Formula  Space group  System  Theory  Result
tetragonal LaSnO  P4/nmm, #129  Sn-119 Moessbauer spectrometry  DFT (r2SCAN)  isomer shift (IS) at the Sn site relative to CaSnO3 or SnO2 2.29 mm/s; tin quadrupole splitting Δ 1.97 mm/s; tin electric field gradient (Vzz) -23.7 ×10²¹ V/m²; η of the EFG at Sn 0.00
Ir5In7  I4mm  -  DFT (r2SCAN)  formation energy from the elements -0.20 eV per atom
monoclinic Na2Yb2B2TeO10  P21/c, #14  -  DFT (r2SCAN)  band gap pressure coefficient 9.2 meV/GPa; computed V(dE_g/dV) -1.01 eV; computed rate of change of the minimum vertical gap with the natural logarithm of volume -1.03 eV; logarithmic derivative of the magnetic moment with respect to volume -0.05; bulk modulus 110 GPa
triclinic Cs3InP2  P-1, #2  -  r²SCAN+rVV10  formation energy from the elements -0.54 eV per atom
orthorhombic ScHfTi  Cmcm, #63  -  DFT (r2SCAN)  CIELAB lightness L* 80; colour parameter a* 0.00; color parameter b* 3; metric chroma C*ab 3
CoBr3  C2/m  -  r²SCAN+U+rVV10  (ρλ)_max (worst transport axis) 50.0 ×10⁻¹⁶ Ω m²; current spin polarisation P 100 %
tetragonal Sr2Rh4ZnSb3  P-4m2, #115  -  DFT (r2SCAN)  elastic constant C11 140 GPa; elastic constant C12 69.9 GPa; elastic constant C13 98.3 GPa; elastic constant C33 144 GPa; elastic constant C44 41.3 GPa; elastic constant C66 18.0 GPa
hexagonal TbAg3(CN)6·3H2O  P63/mcm, #193  -  r²SCAN+rVV10  conduction-band effective mass parallel to the ab plane 0.35 m0; electron effective mass along [001] 7.5 m0
orthorhombic Li2AgRuF8  Cmmm, #65  -  hybrid DFT (HSE06)  computed electronic band gap 1.35 eV
monoclinic Tl2SiS3  C2/m, #12  -  r²SCAN+rVV10  E(VB) − E(VB−1) 0.03 eV
tetragonal SrZnSn3  I4mm, #107  -  DFT (r2SCAN)  shear modulus 9.1 GPa; modulus of elasticity 25.8 GPa; ν 0.41; crystal density 6.09 g/cm3; bulk modulus 47.3 GPa; universal anisotropy 6.3
triclinic ZrF4·3H2O  P-1, #2  -  r²SCAN+rVV10  E(VB) − E(VB−1) 0.08 eV